First-principles data

1. Ag2TcI6 in R-3, neutral Li interstitial, 36-atom cell, from the pure elements: rVV10 defect formation enthalpy ΔH_f -1.84 eV